| Compound | Symmetry | Case | Functional | Remark | Result |
|---|---|---|---|---|---|
| (In, Ta)-codoped t-HfO$_2$ (P42/nmc) with dopants on 6.25% and 6.25% of cation sites, respectively | - | zero stress, one Hf$_{28}$In$_2$Ta$_2$O$_{64}$ special quasirandom structure (SQS) | hybrid DFT (HSE06) | not checked against measurements; the tetragonal cell is distorted, and is tetragonal only on average | computed electronic band gap (counting any defect levels) 5.53 eV |
| amorphous SiO$_2$ with 4.1 OH per 100 Å² of surface | - | reaction O-H* + HfCl4 → O-HfCl3* + HCl at a full inhibitor layer of butylphosphonic acid (bound by BuPO3H2 + OH* → PC4H10O3* + H2O; 3.4 per nm²), less one molecule per cell,, 1.45 nm² supercell, gas pressure 10 Pa | transition-state theory on HSE06-D3(BJ)//r²SCAN+rVV10 | not checked against measurements; one patch of a glass that a learned potential made; the slab has a lower form; with estimated vibrations | log10 of the net rate per site in s⁻¹ at 150 °C, ignoring competing reactions -1.4; log10 of the net rate per site in s⁻¹ at 250 °C, ignoring competing reactions 1.4; log10 of the net rate per site in s⁻¹ at 350 °C, ignoring competing reactions 3.2 |
| amorphous WO$_3$ with 4.1 × 10¹⁴ OH/cm² (model of W native oxide) | - | reaction MoF6 → MoF5* + F*, 1.46 nm² periodic slab model | r²SCAN+rVV10 | not checked against measurements; one patch of a glass that a learned potential made | ΔE$_r$ for forming the adsorbed products from the non-interacting reactants -1.07 eV |
| nickel disilicide(132) slab | - | fluorite structure, unreconstructed, vicinal to (111), terraces terminated by a complete Si-Ni-Si trilayer, second most stable edge termination in PBEsol at mid-range chemical potentials, lowest-coordinated atom 5-fold Si, Si excess of 1 per period relative to bulk plus terraces | DFT (PBEsol) | not checked against measurements | electron work function 4.76 eV |
| scission of CH$_3$CH(CH$_2$)CH$_3$* into CH$_3$CH(CH)CH$_3$* and H* on γ-TiAl(110) terminated by Al | - | - | harmonic transition-state theory on r²SCAN+rVV10//rev-vdW-DF2 | the same calculation in rev-vdW-DF2 missed its lab check on barriers; the slab's lower magnetic state isn't used | log10 k$_{fwd}$ (s⁻¹) at 200 °C 6.4; log10 k$_{fwd}$ (s⁻¹) at 300 °C 7.4; log10 k$_{fwd}$ (s⁻¹) at 400 °C 8.1; log10 of the reverse rate coefficient in s⁻¹ per surface site at 300 °C, for unit coverages of the reacting species 1.7 |
| molybdenum | Im$\bar{3}$m, No. 229 | diffusion of interstitial nitrogen, NH$_3$ and H$_2$ partial pressures of 1 bar each, dilute-solution approximation, compound formation neglected | PBEsol + harmonic transition-state theory on rescaled r²SCAN geometries and vibrations | the same calculation in r2SCAN missed its lab check on diffusivities | base-10 logarithm of the permeability in atoms per meter per second at 100 °C -4.2; base-10 logarithm of the permeability in atoms per meter per second at 400 °C 8.2; base-10 logarithm of the permeability in atoms per meter per second at 800 °C 14.2 |
| gas-phase dissociative ionization e⁻ + Ga(tBu) → Ga⁺ + tBu + 2 e⁻ | - | - | CCSD(T)//ωB97X-D3(BJ) | not checked against measurements | thermochemical onset at 0 K 8.20 eV |
| elemental ruthenium | P6$_3$/mmc, No. 194 | Cr substituting for Ru at the (10$\bar{1}$2) coherent twin boundary | DFT (r2SCAN) | not checked against measurements; the guest's magnetic state differs between sites | segregation energy E$_{seg}$ at the fault-plane site with the smaller atomic volume, negative if segregation is favourable -0.412 eV |